[DFT (r2SCAN)] LaTa₇O₁₉ (lanthanum heptatantalate) in P6̄c2, no. 188: compression modulus = 201 GPa
[DFT (r2SCAN)] Ni8Si in I4/mmm: compression modulus = 224 GPa
[r2SCAN+rVV10] KLa₂CuS₄ in Cmcm, no. 63: compression modulus = 51 GPa
[DFT (r2SCAN)] SrCa3Pt2 in Pmc21: compression modulus = 47 GPa
[r2SCAN+U] SrCr2SnO6 in R3: compression modulus = 170 GPa
[DFT (r2SCAN)] Ga₂TiO₅ in P2₁, no. 4: compression modulus = 199 GPa
[DFT (r2SCAN)] YTaO₄ (yttrium tantalate) in P2₁/c, no. 14: compression modulus = 193 GPa
[DFT (r2SCAN)] MgPt₇Ge₂ in I4/mmm, no. 139: compression modulus = 201 GPa
[DFT (r2SCAN)] YZrIn₆ in P4/mmm, no. 123: compression modulus = 70 GPa
[DFT (r2SCAN)] V₂CoIrGe₂ in Pm, no. 6: compression modulus = 197 GPa
[DFT (r2SCAN)] Mg₅MnS₆ in C2/m, no. 12: compression modulus = 81 GPa
[DFT (r2SCAN)] FeCo₂AuN in P4/mmm, no. 123: compression modulus = 206 GPa
[DFT (r2SCAN)] BaC₄O₄ (barium squarate) in I4/mcm, no. 140: compression modulus = 53 GPa
[r2SCAN+U+rVV10] Na₂MnCl₆ in R3̄, no. 148: compression modulus = 18 GPa
[r2SCAN+rVV10] BiSb₂Te₃ in P3̄m1, no. 164: compression modulus = 33 GPa
[r2SCAN+rVV10] Ba₃Zn₂Sb₄ in C2/m, no. 12: compression modulus = 38 GPa
[DFT (r2SCAN)] Ca₃Au₂Sb in P3̄m1, no. 164: compression modulus = 45 GPa
[DFT (r2SCAN)] Ca₁₀Si₆F in I4̄2m, no. 121: compression modulus = 46 GPa
[DFT (r2SCAN)] CaV₂B₆ in Immm, no. 71: compression modulus = 208 GPa
[DFT (r2SCAN)] Yb(SeO₃)F (ytterbium selenite fluoride) in P2₁/c, no. 14: compression modulus = 71 GPa
[DFT (r2SCAN)] Mg3PdAl3Ge2 in P-62m: compression modulus = 84 GPa
[r2SCAN+rVV10] C2H18F6N8O2Si in P-1: compression modulus = 23 GPa
[DFT (r2SCAN)] Mg₂Pd₃In₂ in R3̄m, no. 166: compression modulus = 96 GPa
[DFT (r2SCAN)] Ti5WCo4 in P4/mmm: compression modulus = 166 GPa
[DFT (r2SCAN)] Sc2ZrNi4Ge4 in Immm: compression modulus = 148 GPa
[DFT (r2SCAN)] BaZrWN₄ in P2₁/m, no. 11: compression modulus = 75 GPa
[DFT (r2SCAN)] La₂ScRh₄Si₃ in P4̄m2, no. 115: compression modulus = 138 GPa
[DFT (r2SCAN)] Mn2CrSe4 in P-1: compression modulus = 57 GPa
[DFT (r2SCAN)] V4Fe2N in Fd-3m: compression modulus = 199 GPa
[DFT (r2SCAN)] Y₃ScAg₂ in P4/mmm, no. 123: compression modulus = 60 GPa
[DFT (r2SCAN)] Nb₂MnFe₃ in P6₃/mmc, no. 194: compression modulus = 164 GPa
[DFT (r2SCAN)] SrLaCuGe₃ in Fmmm, no. 69: compression modulus = 70 GPa